{"compound": "mullite-type Mn₂YO₅", "method": "DFT (r2SCAN)", "magnetic moment per atom [μB/atom]": 0.00}
{"compound": "Bi₃PbBa₄O₁₂", "space_group": "C2/m", "method": "DFT (r2SCAN)", "volume [Å³/atom]": 16.4}
{"compound": "La3FeO6", "space_group": "Cmc21", "method": "r²SCAN+U", "maximum local magnetic moment [Bohr magnetons]": 3.74, "net magnetization [T]": 0.37, "energy by which FM order is favored over the best competing order [meV per magnetic atom]": 1}
{"compound": "W₈VAl₁₅O₄₈", "space_group": "P312", "method": "hybrid DFT (HSE06)", "mass per unit volume [g/cm^3]": 6.68, "decomposition energy ΔE_d (compound minus competing phases) [meV atom⁻¹]": 73}